First-principles data

Calculations on GeTa3(PO4)6 in R3 with r²SCAN yield an incompressibility of 67 GPa.
With r²SCAN, we obtain for monoclinic La7Ir4Pd in Cm, no. 8 a DOS at EF with SOC of 0.65 per eV per atom.
Calculations on monoclinic AgScS2 in C2/m, no. 12 with r2SCAN shifted to the HSE06 gap yield a n∞ of 2.61, an electronic dielectric constant of 6.84, a refractive index n (λ = 589 nm) of 2.86, a zero-frequency electronic birefringence Δn(0) of 0.165, a birefringence at 589 nm of 0.219 and a direct absorption onset at α = 1 μm⁻¹ of 2.87 eV.
With r²SCAN, we obtain for orthorhombic Ag3GaAl in Cmcm, no. 63 a mean net atomic charge of Ag from Bader analysis of -0.38 e, a mean net atomic charge of Ga from Bader analysis of -0.07 e and a mean net atomic charge of Al from Bader analysis of 1.20 e.
With r²SCAN, we obtain for monoclinic V2Ru3Ir3 in Pm, no. 6 a reflectance at a wavelength of 450 nm of 71 %, a reflectance at a wavelength of 550 nm of 66 %, a reflectance at a wavelength of 633 nm of 63 % and a reflectance at a wavelength of 650 nm of 63 %.
Calculations on C6H6ClCuNO3 in P-1 with r2SCAN+rVV10 yield an incompressibility of 28 GPa.
Calculations on rhombohedral Y4NiRu2 in R-3m, no. 166 with r²SCAN yield an Y 4d contribution to N(EF) in states per eV per Y atom of 0.46, a Ni 3d contribution to N(EF) in states per eV per Ni atom of 0.31 and a Ru 4d contribution to N(EF) in states per eV per Ru atom of 0.27.
With r²SCAN, we obtain for YAuSnS3 in Pnma a me* (DOS) of 1.1 m0, a 300 K effective density of conduction-band states NC of 2.7e+19 per cm³, an energy separation to the next conduction band of 0.00 eV, a hole effective mass of 0.61 m0, a valence band DOS mass of 0.63 m0 and an effective density of states in the valence band at 300 K of 1.2e+19 per cm³.
With r2SCAN+rVV10, we obtain for rhombohedral KEuS2 in R-3m, no. 166 an absorption cross section per particle volume (C_abs/V) for a small sphere immersed in water, 400 to 700 nm of 5.7 μm²/μm³ and an absorption cross section per particle volume (C_abs/V) for a small sphere immersed in water, 700 to 1350 nm of 6.1 μm²/μm³.
With r²SCAN, we obtain for tetragonal Y4Ru3Ag in P4/mmm, no. 123 a worst-axis ρ0λ of 16.9 ×10⁻¹⁶ Ω m².
With r²SCAN, we obtain for CaSc3Se4 in Cmmm (remark: metallic, and in good metals electrons carry most of the heat) a B/G ratio of 1.70, a longitudinal sound velocity vL of 5.39 km/s, a speed of sound (transverse waves) of 3.09 km/s, an average acoustic velocity of 3.44 km/s, a Debye temperature of 368 K and a minimum lattice thermal conductivity of 0.83 W/(m K).
Calculations on hexagonal CeYH2I4 in P-6m2, no. 187 with r2SCAN+rVV10 shifted to the HSE06 gap yield a n∞ of 2.07, an electronic dielectric constant of 4.30, a refractive index n (λ = 589 nm) of 2.12, a zero-frequency electronic birefringence Δn(0) of 0.024, a birefringence at 589 nm of 0.033 and a constringence of 31.
Calculations on La2CSe in R-3m with r²SCAN yield a DOS at EF of 0.039 per eV per atom.
With r2SCAN+rVV10, we obtain for monoclinic Ba3Al2S6 in C2/c, no. 15 a mean Bader basin volume V_Bader of Ba of 27.2 Å^3, a mean Bader basin volume V_Bader of Al of 5.0 Å^3 and a mean Bader basin volume V_Bader of S of 33.7 Å^3.
Calculations on tetragonal Mg2Au3 in I4/mmm, no. 139 with r²SCAN yield a real part of the relative permittivity at 633 nm of -21 and an imaginary part of the dielectric function at 633 nm of 13.
Calculations on NdOs2Si2 in I4/mmm with r²SCAN yield a Nd 5d contribution to N(EF) in states per eV per Nd atom of 0.52, an Os 5d contribution to N(EF) in states per eV per Os atom of 0.63 and a Si 3p contribution to N(EF) in states per eV per Si atom of 0.15.
Calculations on monoclinic RbEuP4O12 in P2_1/c, no. 14 with HSE06 yield a computed smallest valence-to-conduction band separation at the same k-point of 3.72 eV.
With r²SCAN, we obtain for cubic Rb4NaPu3O12 in Im-3m, no. 229 a density of 6.65 g/cm3.
With r²SCAN, we obtain for cubic TaCoCuGa in F-43m, no. 216 a dNN(Co–Ga) of 2.58 Å, a dNN(Ta–Co) of 2.58 Å and a dNN(Ta–Cu) of 2.58 Å.
Calculations on K3SrIn3I8 in R-3m with r2SCAN+rVV10 yield a formation energy of -1.23 eV/atom.
Calculations on Ca2AgZn4Ge3 in P-4m2 with r²SCAN yield a mean Bader basin volume V_Bader of Ca of 14.4 Å^3, a mean Bader basin volume V_Bader of Ag of 21.8 Å^3, a mean Bader basin volume V_Bader of Zn of 16.6 Å^3 and a mean Bader basin volume V_Bader of Ge of 24.4 Å^3.
With HSE06, we obtain for monoclinic C2H4Li2N2O6S in P2_1/c, no. 14 a computed smallest valence-to-conduction band separation at the same k-point of 4.91 eV and a computed band gap including spin-orbit coupling of 4.91 eV.
Calculations on orthorhombic Ag2Au2Zn in Cmc2_1, no. 36 with r²SCAN yield an absorption cross section per particle volume (C_abs/V) for a small sphere immersed in water, 400 to 700 nm of 25 μm²/μm³ and an absorption cross section per particle volume (C_abs/V) for a small sphere immersed in water, 700 to 1350 nm of 2.0 μm²/μm³.
Calculations on monoclinic LiVO2F2 in P2_1/c, no. 14 with HSE06 yield a computed smallest valence-to-conduction band separation at the same k-point of 3.82 eV and a computed band gap including spin-orbit coupling of 3.73 eV.